Simulation summary

Calculations on an In atom (with a share of the trapped electrons; neighbours O at 2.27, 2.27, 2.29 and 2.40 Å; nearest metal Zn at 2.68 Å; 1.6 Å from the defect) at an O vacancy (charge 0; the missing O was bonded to 1 In and 3 Zn; nearest metals Zn at 1.6 Å, In at 1.6 Å, Zn at 2.3 Å, Zn at 3.0 Å and Zn at 3.1 Å) in low-density a-InGaZnO₄ (ρ = 4.75 g/cm³) with HSE06 ΔSCF on r2SCAN geometries (remark: not checked against measurements; a learned potential made the glass; includes a lasting rearrangement of the glass) yield a core-level In 3d binding-energy shift (relative to its element's mean in the defect-free film) of -0.24 eV.